Computed values

Q: What does DFT-PBE give for the neutral In self-interstitial (In$_\text{i}$) in trigonal ScInGa$_2$Se$_6$ (P-3m1) (40-atom simulation cell)?
A: The maximum change in position of a host atom is 3.760 Å.

Task: estimate the HSEsol result for Ti substituting for Bi in a sheet of BiBr3 (12.5% Ti).
Answer: calculated energy gap between occupied and unoccupied states 2.488 eV, total spin magnetic moment of the cell 1 μ_B and max. atomic spin moment m$_s$ 0.932 μ_B

Task: estimate the DFT-r2SCAN result for Zr substituting for Th in ThBiSe (P4/nmm) (1 in 8) (remark: doubtful).
Answer: density of electronic states g(E) within roughly 0.4 eV on either side of the Fermi level 0.549 states/eV per atom

Task: estimate the DFT-r2SCAN result for the (100) surface of LiMgAs (P4/nmm) (11.8 Å film).
Answer: ionization potential 3.62 eV

Task: estimate the DFT-PBEsol result for the rhombohedral TiNbCN (11-20) surface (R3m) (film 4.6 angstroms in thickness).
Answer: density of electronic states g(E) within roughly 0.2 eV on either side of the Fermi level 0.462 states/eV per atom

Q: What does DFT-PBE give for a film with its surfaces parallel to the (100) planes of tantalum trialuminide (approx. thickness 8 Å, Ga instead of the outermost Al)?
A: The calculated bandgap is 0.00 eV.

Q: What does DFT-PBE give for Bi substituting for Sr (14-fold site) in anti-Ruddlesden-Popper Sr4Sb2O (I4/mmm) (25% Bi)?
A: The calculated largest gap near E$_F$ is 0.318 eV and the calculated energy gap between occupied and unoccupied states is 0.000 eV.

Task: estimate the DFT-r2SCAN result for a neutral K vacancy in perovskite KMgF3 (Pm-3m) (40-atom cell).
Answer: average outward movement of the atoms coordinating the defect site 0.069 Å and maximum change in position of a host atom 0.069 Å

Q: What does DFT-PBE give for the orthorhombic HfSnO$_4$ (0 1 0) surface (Cmmm) (film 13.7 angstroms in thickness) (remark: doubtful: it includes the strain energy of another functional's geometry)?
A: The E$_{surf}$ is 1.07 J/m^2.

Task: estimate the DFT-PBEsol result for Eu substituting for Rb (next to 4 As, 4 Ca, 4 Rb and 2 Sb) in Rb2Ca2AsSb (P4mm) (under +1.5% of biaxial strain in the (001) plane, 1 in 8).
Answer: energy of substitution 0.68 eV

Q: What does DFT-r2SCAN give for the tetragonal CoNi$_2$Si$_6$ (1 0 0) surface (I4/mmm) (film 3.8 angstroms in thickness)?
A: The WF is 4.57 eV.

Q: What does DFT-PBEsol give for orthorhombic Hf$_2$Ti$_2$NbC$_2$N$_3$ (Imm2)?
A: The enthalpy of formation is -1.45 eV atom⁻¹.

Q: What does DFT-PBE give for the (110) surface of SnGeO4 (I41md) (9.4 Å film)?
A: The ionization potential is 7.94 eV.

Q: What does HSE06@PBE give for the trigonal Ga$_3$P$_2$As (11-20) surface (P3m1) (film 3.9 angstroms in thickness)?
A: The calculated direct gap E$_g$,dir is 2.679 eV.

Q: What does GFN1-xTB (tight binding) give for substitutional B on the Ge site (B$_\text{Ge}$) (site 5 of 7) in trigonal SiGe$_7$ (P3m1) (site fraction 1/28)?
A: The calculated energy gap between occupied and unoccupied states is 0.000 eV.

Task: estimate the DFT-PBEsol result for the monoclinic Al$_4$GeO$_8$ (0 0 1) surface (C2/m) (film 22.7 angstroms in thickness).
Answer: E$_{surf}$ 1.66 J/m^2

Q: What does SCAN give for substitutional Li (Li$_\text{Mg}$) in hcp magnesium metal (P6$_3$/mmc) (site fraction 1/36)?
A: The density of electronic states g(E) within roughly 0.4 eV on either side of the Fermi level is 0.357 states/eV per atom.

Q: What does DFT (LDA) give for 2H-tin(IV) sulfide (P-3m1)?
A: The atomic volume is 21.6 Å^3/atom.

Q: What does DFT-PBE give for a sheet of MnCl3 (P3212) (1 layer) (remark: not the ground state)?
A: The electron affinity (EA) is 6.10 eV.

Q: What does DFT-PBEsol give for substitutional Sr on the Y site (Sr$_\text{Y}$) in C14 Mg$_2$Y (P6$_3$/mmc) (8.33% Sr-doped)?
A: The density of electronic states g(E) within roughly 0.4 eV on either side of the Fermi level is 1.075 states/eV per atom.

Q: What does RPBE+D3 give for tetragonal SrSnP (P4/nmm) (remark: doubtful: it includes the strain energy of another functional's geometry)?
A: The enthalpy of formation is -0.75 eV atom⁻¹.

Task: estimate the LAK result for tetragonal BaPd$_2$NSb (P4mm).
Answer: density of electronic states g(E) within roughly 0.4 eV on either side of the Fermi level 0.536 states/eV per atom

Q: What does PET-OMat-S (machine-learned potential) give for rhombohedral PdGa$_2$Al$_2$Ge (R3m)?
A: The wavenumber of the lowest-lying optical phonon at the Brillouin zone centre (negative if imaginary) is 48.25 cm-1.

Task: estimate the DFT (LDA) result for the tetragonal BaAgNiP$_2$ (1 0 0) surface (I-4m2) (film 6.2 angstroms in thickness) (remark: doubtful: it includes the strain energy of another functional's geometry).
Answer: E$_{surf}$ 0.72 J/m^2

Q: What does TPSS give for the neutral Ge self-interstitial (Ge$_\text{i}$) in tetragonal germanium monoarsenide (32-atom simulation cell)?
A: The density of electronic states g(E) within roughly 0.4 eV on either side of the Fermi level is 0.299 states/eV per atom.

Q: What does DFT (LDA) give for the tetragonal WMoSi$_4$ (1 1 0) surface (P4/mmm) (film 4.5 angstroms in thickness)?
A: The density of electronic states g(E) within roughly 0.2 eV on either side of the Fermi level is 0.707 states/eV per atom.

Q: What does DFT-PBEsol give for the (010) surface of In3AlP2As2 (Cm) (4.1 Å film)?
A: The E$_{surf}$ is 0.55 J/m^2.

Q: What does DFT (LDA) give for orthorhombic WMo$_2$VS$_8$ (Pmm2)?
A: The density of electronic states g(E) within roughly 0.4 eV on either side of the Fermi level is 0.242 states/eV per atom.

Q: What does SevenNet-l3i5 (machine-learned potential) give for Zn2SeS (P-4m2)?
A: The bulk elastic modulus is 65 GPa.

Task: estimate the rev-vdW-DF2 result for trigonal Ir$_2$ZnSi$_2$ (P-3m1) (remark: doubtful: it includes the strain energy of another functional's geometry).
Answer: enthalpy of formation -0.35 eV atom⁻¹

Task: estimate the mBJ result for orthorhombic Ba$_2$SrHf$_2$TiO$_9$ (Cmmm).
Answer: calculated bandgap 3.46 eV

Q: What does DFT-PBEsol give for the trigonal NbWMo (11-20) surface (P3m1) (film 4.5 angstroms in thickness)?
A: The E$_{surf}$ is 3.02 J/m^2.